Y5RuRh2 (Pbam, no. 55) by r²SCAN => g(EF) 0.59 per eV per atom
Ti5Ru6Sn (Immm) by r²SCAN => g(EF) 0.12 per eV per atom
B2 YbCd by r²SCAN => g(EF) 1.05 per eV per atom
CrMnIrAl (F-43m, no. 216) by r²SCAN => g(EF) 0.42 per eV per atom
La11Ni4Ag9 (Cmmm, no. 65) by r²SCAN => g(EF) 0.85 per eV per atom
Sc8Ni2Rh (C2/m, no. 12) by r²SCAN => g(EF) 0.82 per eV per atom
TaVS4 (P2/m, no. 10) by r2SCAN+rVV10 => g(EF) 0.30 per eV per atom
HfMnGa5 (P4/mmm, no. 123) by r²SCAN => g(EF) 0.27 per eV per atom